Calculated properties

We ran DFT (PBEsol) on tetragonal As2Ga5InN8 (#111) and found that its density of states within about 0.4 eV of the Fermi level is 0.152 states/eV per atom. When cubic Ba2O6PbZr (#225) (-2% (001) biaxial strain) is calculated with DFT (PBEsol), the energy relative to the unstrained cell is 12.52 meV/atom and the mean in-plane stress, positive in tension is -6.839 GPa. We ran vdW-DF on trigonal S4SnV (#164) and found that its volume is 22.6 Å³ per atom. We ran DFT (PBEsol) on hexagonal Al5W (#182) and found that its calculated band gap is 0.00 eV.